| compound | case | theory | remark | classical barrier for electron capture at charge state -1 (configuration-coordinate diagram) [eV] | Marcus electron-capture barrier, q = -1 [eV] |
|---|---|---|---|---|---|
| ferroelectric orthorhombic HfO₂ | In_Hf center, net spin 0 μB at charge -1 and 1 μB at charge -2 | DFT (r2SCAN) | one charge is never the lowest (negative U); one charge would lose its carrier to a band; from an extrapolated curve; such barriers missed their lab check, and real ones can be far lower | 0.29 | 0.31 |